DFT results

When ReNb₂S₂Se₄ (P3m1) is calculated with r²SCAN, the net spin moment is 0.1 μB/atom.
When strontium calcium sulfide (SrCa₃S₄) (Cmmm) is calculated with PBEsol, the static dielectric constant ε_0 is 12.
We ran TASK on LaPtBi₂ intermetallic (P4/nmm) and found that its mean density of states in a window of roughly ±0.2 eV centred on E_F is 0.598 states/eV per atom.
When rock-salt VC (Fm-3m) is calculated with r2SCAN+rVV10, the mean density of states in a window of roughly ±0.4 eV centred on E_F is 0.541 states/eV per atom.
When Ti₅TaAu₂ intermetallic (P-4m2) is calculated with mBEEF, the mean density of states in a window of roughly ±0.2 eV centred on E_F is 0.715 states/eV per atom.
We ran mBEEF on AuAg intermetallic (P-6m2) and found that its V/N is 21 Å^3/atom.
We ran r²SCAN on InGa₆As₅Sb₂ (Imm2) (under 4.5 GPa) (remark: without LO-TO splitting) and found that its highest phonon wavenumber at q = 0 (without LO–TO splitting) is 283 cm⁻¹.
When strontium indium silicide (Sr₂InSi) (C2) is calculated with SG4, the mean density of states in a window of roughly ±0.4 eV centred on E_F is 0.457 states/eV per atom.
We ran r2SCAN+D3(BJ) on titanium mercury chloride (Ti₂HgCl₄) (C2/m) (under 0.5 GPa) and found that its distance from Ti to its farthest first-shell neighbor is 2.771 Å and its volumetric strain is -2.845 %.
We ran r²SCAN on Ta₅W intermetallic (P-3m1) (under 16 GPa) and found that its volumetric strain is -6.286 %.
When BeZnSeTe (P3m1) is calculated with PET-OMat-S (machine-learned potential), the V/N is 23 Å^3/atom.
When Ru₂GeGa (P4/mmm) is calculated with PET-OMat-S (machine-learned potential), the lowest q = 0 optical phonon frequency ν_opt (minus sign if imaginary) is 57.51 cm⁻¹.
We ran r²SCAN on CsPSSe₂ (Immm) (+1.6% [100] uniaxial strain, lateral dimensions fixed) (remark: without LO-TO splitting) and found that its highest phonon wavenumber at q = 0 (without LO–TO splitting) is 517 cm⁻¹.
When AgSb₃S₆ (C2/m) is calculated with TASK, the calculated bandgap energy is 0.2 eV.
We ran LDA on Ta₂CrCo intermetallic (Fm-3m) and found that its mean density of states in a window of roughly ±0.2 eV centred on E_F is 0.919 states/eV per atom, its Fermi-surface average of v_F is 2.955 10⁵ m/s, its spin polarization near the Fermi level is 20.39 % and its maximum local spin moment is 0.682 μB.
When Be₄Te₃S (Pm) is calculated with HSE06+D3, the frequency of the highest optical mode at Γ in the computed cell is 586.7 cm⁻¹ and the mixing enthalpy with respect to R-3m BeTe and R-3m BeS is 45.55 meV atom⁻¹.